First-principles data

r2SCAN+U gives Mg₅NiO₆ (#12) a bandgap pressure coefficient α_P of 9.7 meV/GPa, a calculated hydrostatic deformation potential of the gap (dE_g/dlnV) of -1.68 eV, a calculated V(∂E_g^dir/∂V) of -1.76 eV, a logarithmic derivative of the magnetic moment with respect to volume of -0.01 and a bulk modulus of 174 GPa.
r²SCAN gives Ti4SnC2As (P-6m2) an absorptive part of the interband relative permittivity at 3 eV of 16 and an absorptive part of the interband relative permittivity at 5 eV of 12.
r2SCAN+rVV10 gives USnTe4 (Cmc21) a shortest Sn–Te bond length of 2.95 Å, a closest Te–Te contact distance of 2.95 Å and a shortest U–Te bond length of 3.13 Å.
r²SCAN predicts that La₃PtAg₂In₃ (#189) has a shortest Pt–In bond length of 2.88 Å, a shortest Ag–In bond length of 3.00 Å and a shortest La–Pt bond length of 3.11 Å.
r2SCAN+U+rVV10 gives MgNi(OH)₂Cl₂ (#156) a shortest O–H bond length of 0.97 Å, a shortest Mg–O bond length of 2.08 Å, a shortest Ni–O bond length of 2.09 Å, a shortest Ni–Cl bond length of 2.43 Å and a shortest Mg–Cl bond length of 2.51 Å.
r2SCAN+U shifted to the HSE06 gap gives K₂Mn(SO₄)F₃ (#60) a direct absorption onset at α = 1 μm⁻¹ of 4.54 eV, a calculated onset energy in excess of the band gap E_g of 0.91 eV, a direct absorption onset at α = 10 μm⁻¹ of 4.61 eV, an α_dir(589 nm) of 0.00 per μm and an ideal solar cell efficiency for a 0.5 μm thick absorber with direct absorption only of 0.1 %.
r²SCAN predicts that Ca₂Au₄ZnSn₃ (#115) has an absorptive part of the interband relative permittivity at 3 eV of 10 and an absorptive part of the interband relative permittivity at 5 eV of 5.8.
r²SCAN predicts that V4AlC2 (Cmcm) has a 450 nm reflectance of 52 %, a 550 nm reflectance of 52 %, a 633 nm reflectance of 51 % and a 650 nm reflectance of 51 %.
r²SCAN gives Sc₄Ni₂CuGa (#166) a real part of the dielectric function at 633 nm of 2.6 and an imaginary part of the dielectric function at 633 nm of 7.9.
r²SCAN predicts that Au₂SnSb (#47) has an enthalpy of formation of -0.06 eV atom⁻¹.
r2SCAN+rVV10 predicts that RaAcAgS₃ (#12) has a mean Bader charge on silver atoms of 0.36 e, a mean Bader charge on radium atoms of 1.51 e, a mean Bader charge on actinium atoms of 2.05 e and a mean Bader charge on sulfur atoms of -1.31 e.
r2SCAN+U gives Y₂V₂O₇ (#2) a saturation magnetisation μ_0M_s of 0.15 T.
r2SCAN with spin–orbit coupling predicts that Tl₂HfI₅Cl (#107) has a spin splitting of the valence band of 0.00 meV, a valence-band spin-splitting coefficient α of 0.08 eV Å and a spin-orbit-induced spin splitting in the conduction band of 0.00 meV.
r²SCAN predicts that MgPdPtAg (Pmmm) has an elastic tensor component C11 of 180 GPa, an elastic tensor component C12 of 131 GPa, an elastic tensor component C13 of 125 GPa, an elastic tensor component C22 of 184 GPa, an elastic tensor component C23 of 107 GPa and an elastic tensor component C33 of 188 GPa.
r²SCAN gives Ir₄Pt (#87) a CIE 1976 lightness of 89, a colour parameter a* of 0.00, a CIELAB b* of 0.00 and a chroma (C*_ab) of 0.00.
HSE06 predicts that Ag₄Mo₂O₉ (#2) has a size of the largest magnetic moment inside any silver atomic sphere of 0.18 μ_B and a size of the largest magnetic moment inside any oxygen atomic sphere of 0.11 μ_B.
r²SCAN predicts that FeB4 (Pnnm) has an average volume of iron atoms by Bader partitioning of 8.0 Å³ and an average volume of boron atoms by Bader partitioning of 6.9 Å³.
HSE06 gives EuCdP2O7 (P-1) a calculated direct gap E_g^dir of 1.57 eV.
r²SCAN gives Pt3B2 (R-3c) a 450 nm reflectance of 49 %, a 550 nm reflectance of 49 %, a 633 nm reflectance of 47 % and a 650 nm reflectance of 47 %.
r2SCAN+rVV10 gives C₂H₅ClN₆PbS (#14) an average electron effective mass of 3.50 mₑ.
r²SCAN gives La₂CuZn₃Ge₄ (#115) a real part of the dielectric function at 633 nm of -0.92 and an imaginary part of the dielectric function at 633 nm of 26.
HSE06 predicts that Bi₃O₂F₅ (#62) has a calculated band-gap energy of 4.63 eV.
r²SCAN predicts that Zr₅Pb₃ (#193) has a shear modulus G of 45.6 GPa, a tensile modulus of 120 GPa, a transverse contraction ratio of 0.31, a mass density of 9.47 g cm⁻³, a bulk modulus of 104 GPa and an elastic anisotropy index Aᵁ of 0.55.
r²SCAN predicts that BC8 silicon has a number of electrons in occupied 3p states per Si atom of 2.8 and a barycentre of the filled part of the Si 3p band referenced to the Fermi energy of -4.14 eV.